First-principles data

Within DFT (PBEsol), the (11-20) surface plane of Ni2Fe2AsP (R-3m) (3.7 Å slab) is found to have a net spin moment of 0.69 Bohr magnetons per atom.
A (001)-oriented slab of MnTe2 (manganese ditelluride) (roughly 8 Å in thickness, outermost Mn sites occupied by Sn) was studied in DFT (r2SCAN), where its net spin moment equals 0.32 Bohr magnetons per atom.